At the r2SCAN+rVV10 level, strontium orthostannate [P42/ncm] shows a shear modulus G of 57 GPa and a Young's modulus (Y) of 149 GPa.